Relaxed structures from a DFT study of a Ga dangling bond (backed by two As and one O) near the interface of Al2O3 on cation-terminated In0.5Ga0.5As(001)

They can include metastable forms and reference structures, such as a clean host or a free molecule. Learned potentials proposed many of the starting structures, and made any amorphous part.

A reaction's end (Al58As48ClGa28H3In28O98), relaxed in HSE06:
264
Lattice="11.849 0 0 0 11.7451 0 0.4268 0.5867 31.418" pbc="T T T"
In 0.489 0.106 0.037
In 6.536 5.623 0.018
Ga 9.103 3.116 0.106
O 7.834 10.596 0.135
In 11.391 6.644 0.307
In 6.058 0.136 0.398
Ga 2.576 3.386 0.649
Ga 8.935 9.288 0.843
Ga 2.928 9.177 0.851
As 4.395 4.815 1.643
As 7.647 1.787 1.666
As 10.257 4.712 1.676
As 1.536 7.497 1.843
As 7.516 7.453 1.773
As 10.547 10.775 1.879
As 1.554 1.607 1.957
As 4.445 10.631 2.011
In 5.948 3.25 3.107
Ga 9.017 0.362 3.226
In 11.822 3.233 3.224
Ga 3.07 6.143 3.271
Ga 8.885 6.07 3.268
In 5.989 8.969 3.302
In 0.072 9.13 3.335
Ga 3.021 0.313 3.433
As 7.636 10.536 4.641
As 4.466 1.795 4.738
As 1.67 4.644 4.675
As 7.522 4.627 4.724
As 10.302 7.575 4.695
As 10.274 1.813 4.776
As 4.346 7.617 4.788
As 1.678 10.536 4.831
In 6.04 0.242 6.151
In 11.895 0.309 6.199
Ga 3.042 3.218 6.183
Ga 8.905 3.226 6.233
In 0.084 6.136 6.157
In 5.982 6.135 6.2
Ga 8.959 9.076 6.153
Ga 3.025 9.088 6.279
As 10.325 4.686 7.649
As 7.584 7.631 7.642
As 10.312 10.544 7.639
As 7.576 1.722 7.681
As 1.671 1.76 7.656
As 4.391 4.674 7.667
As 1.645 7.598 7.681
As 4.43 10.566 7.67
Ga 3.041 0.286 9.114
Ga 8.964 0.259 9.126
In 5.988 3.21 9.136
In 11.914 3.215 9.129
Ga 3.031 6.137 9.123
Ga 8.967 6.165 9.099
In 5.998 9.082 9.141
In 11.893 9.084 9.124
As 4.398 1.746 10.598
As 10.339 1.722 10.597
As 1.648 4.706 10.59
As 7.605 4.703 10.571
As 4.413 7.579 10.592
As 10.33 7.594 10.602
As 7.602 10.542 10.601
As 1.649 10.562 10.565
Ga 3.02 3.236 12.02
Ga 8.982 3.238 12.025
Ga 2.998 9.051 11.986
In 6.041 0.311 12.052
In 11.93 0.263 12.093
In 6.039 6.153 12.094
In 11.932 6.156 12.108
Ga 8.953 9.049 12.053
As 4.392 10.515 13.375
As 1.646 1.825 13.505
As 7.621 1.822 13.508
As 4.411 4.663 13.502
As 10.312 10.495 13.515
As 10.356 4.651 13.56
As 7.643 7.595 13.596
As 1.66 7.658 13.568
Ga 3.072 0.282 14.77
Ga 8.99 0.304 14.906
Ga 3.053 6.132 14.947
In 5.985 9.153 14.908
In 5.966 3.207 15.02
In 11.93 3.234 15.115
Ga 9.017 6.076 15.078
In 11.808 9.012 15.079
As 1.604 10.714 16.23
As 4.513 1.48 16.345
As 7.463 10.768 16.321
As 4.506 7.573 16.386
As 10.374 1.603 16.501
As 7.638 4.556 16.535
As 1.769 4.718 16.499
As 10.393 7.445 16.685
Ga 2.909 9.063 17.418
Ga 8.77 9.114 17.508
Ga 3.082 2.919 17.64
In 6.421 6.459 17.805
In 0.423 0.511 18.023
Ga 8.876 2.834 18.012
O 1.541 8.01 18.164
In 6.106 0.399 18.287
In 0.506 6.202 18.313
O 7.388 8.171 18.396
O 1.635 2.132 18.591
O 7.867 1.498 18.93
O 4.354 3.341 18.949
H 9.643 3.732 19.024
O 2.85 10.023 19.096
O 8.78 10.161 19.127
O 3.403 6.028 19.521
O 4.372 0.707 19.599
Al 1.389 8.994 19.599
O 5.762 10.263 19.682
O 0.754 4.629 19.762
Al 4.606 4.842 19.797
O 6.093 5.838 19.79
Al 7.25 9.304 19.766
O 11.544 9.345 19.851
O 11.681 11.77 19.942
Al 1.188 2.964 20.078
Al 10.227 10.64 20.135
Al 4.077 10.796 20.15
O 11.822 6.959 20.463
Al 4.416 2.254 20.578
Al 8.06 1.476 20.749
O 11.507 2.502 20.823
O 6.32 2.206 20.899
Al 3.138 6.82 21.003
O 2.305 8.326 20.953
O 9.619 0.487 21.117
O 2.64 2.94 21.091
Al 0.501 5.517 21.245
O 7.236 8.209 21.196
Al 11.05 8.339 21.338
O 4.801 4.022 21.375
Al 6.239 6.713 21.36
O 9.631 9.528 21.408
O 8.617 3.096 21.494
Al 11.466 0.844 21.631
O 3.231 10.627 21.801
Al 10.342 3.283 21.946
Al 6.757 3.685 21.904
O 7.396 11.931 21.916
O 2.161 5.666 21.99
O 4.595 6.941 21.985
O 4.355 1.2 22.165
O 11.009 4.907 22.232
O 6.983 5.434 22.344
O 1.292 0.927 22.383
Al 3.108 4.089 22.437
O 9.944 7.384 22.473
Al 8.54 8.543 22.491
O 0.379 9.041 22.524
Al 2.193 9.257 22.47
Al 6.038 1.097 22.598
Al 9.025 11.488 22.807
Al 2.92 12.12 22.811
O 10.909 11.43 23.018
O 11.054 2.317 23.254
O 6.582 2.695 23.352
Al 10.338 6.024 23.491
O 1.65 3.746 23.61
O 2.914 8.1 23.628
O 4.197 4.777 23.677
O 8.591 9.95 23.662
Al 1.089 2.056 23.792
Al 3.84 6.57 23.798
O 7.649 7.668 23.826
Al 11.842 10.212 23.814
O 8.89 1.156 23.957
Al 7.363 5.962 24.024
O 1.82 10.324 24.064
O 9.014 5.153 24.233
O 6.227 0.455 24.348
O 2.839 1.288 24.351
O 11.799 6.347 24.453
Al 7.382 1.771 24.595
Al 1.233 5.098 24.737
O 5.291 6.799 24.764
Al 10.357 1.681 24.91
Al 8.214 8.921 25.09
Al 2.431 8.978 25.089
O 12.132 1.452 25.234
Al 5.074 4.715 25.23
O 6.848 4.798 25.241
O 11.061 9.541 25.237
O 2.676 5.931 25.26
O 6.395 9.521 25.384
O 9.515 7.542 25.555
Al 8.584 4.136 25.721
Al 11.441 7.756 25.711
O 10.286 3.358 25.802
Al 6.12 11.21 25.809
Al 3.745 1.475 25.879
O 4.639 3.071 25.913
Al 5.422 8.154 25.914
O 7.877 2.516 26.059
O 1.282 8.302 26.21
O 3.755 8.771 26.202
O 9.795 0.495 26.281
O 1.08 4.302 26.321
O 4.612 11.778 26.48
O 8.636 9.685 26.68
Al 10.324 10.499 26.692
Al 0.778 1.046 26.839
O 4.566 5.366 26.92
Al 2.662 5.096 27.026
O 2.433 1.478 27.11
Al 11.47 3.667 27.109
Al 9.413 6.648 27.067
O 11.177 6.565 27.073
O 6.607 7.473 27.096
O 12.13 11.173 27.058
O 6.995 12.025 27.158
O 8.765 5.038 27.265
Al 8.495 1.264 27.362
Al 2.634 8.099 27.583
Al 4.901 3.651 27.69
O 11.596 2.069 27.877
O 1.964 6.451 27.993
Al 7.663 8.846 28.02
Al 5.63 6.325 28.134
O 3.16 3.793 28.217
O 10.852 9.454 28.214
O 4.948 2.033 28.293
Al 5.459 12.058 28.296
O 4.212 7.594 28.367
O 6.088 9.721 28.432
O 8.84 2.66 28.532
O 6.306 4.599 28.453
Al 12.152 6.211 28.469
O 8.892 7.467 28.471
Al 0.392 10.418 28.613
Al 3.145 1.921 28.739
Al 8.041 4.205 28.722
O 11.829 4.491 28.713
O 1.984 9.525 28.682
O 9.255 12.053 28.829
O 3.764 11.873 29.105
Al 10.58 1.415 29.221
Al 5.224 8.573 29.415
Al 10.01 8.483 29.458
O 8.459 9.512 29.506
O 11.474 7.192 29.702
Al 3.058 10.467 29.746
O 11.769 11.769 29.715
O 6.191 7.106 29.759
Al 8.084 11.165 29.793
O 6.539 12.037 29.791
O 1.779 2.098 29.915
H 3.567 5.422 29.868
Al 0.706 3.504 30.037
H 4.044 5.801 30.299
O 8.33 4.734 30.446
O 10.922 2.673 30.571
O 4.197 9.367 30.578
Cl 4.728 2.765 31.059
O 1.539 4.58 31.136
O 10.422 8.799 31.192
O 2.175 10.794 31.229
